1. wurtzite AlN in P63mc, vacancy of Al next to interstitial H, charge -1, spin 1/2, about Cs symmetry, nucleus: N with 4 Al at 1.89 to 1.93 Å, 2.87 Å from the atom with the most spin, mean of 2 alike: r2SCAN on HSE06 geometries ¹⁴N nuclear quadrupole coupling constant 0.11 MHz, spin density integrated over the atom's Voronoi cell 0.038 electrons
2. beta-Si3N4 in P63/m, C on Si's site next to C on Si's site, charge +1, spin 1/2, about Cs symmetry, nucleus: N with 3 Si at 1.73 to 1.74 Å, 2.79 Å from the atom with the most spin, mean of 2 alike: r2SCAN on HSE06 geometries ¹⁴N nuclear quadrupole coupling constant -1.95 MHz, spin density integrated over the atom's Voronoi cell 0.051 electrons
3. GaN, Cu_Ga, charge 0, spin 1, about Cs symmetry, nucleus: N with 3 Ga at 1.95 to 1.96 Å and 1 Cu at 1.99 Å, 1.99 Å from the atom with the most spin, mean of 2 alike: r2SCAN on HSE06 geometries ¹⁴N nuclear quadrupole coupling constant 1.33 MHz, spin density integrated over the atom's Voronoi cell 0.304 electrons
4. sinoite (Si₂N₂O), Zn_Si, charge +1, spin 3/2, about C1 symmetry, nucleus: N with 2 Si at 1.74 to 1.75 Å and 1 Zn at 1.92 Å, 3.02 Å from the atom with the most spin: r2SCAN on HSE06 geometries (remark: not fully relaxed) ¹⁴N nuclear quadrupole coupling constant 4.18 MHz, spin density integrated over the atom's Voronoi cell 0.714 electrons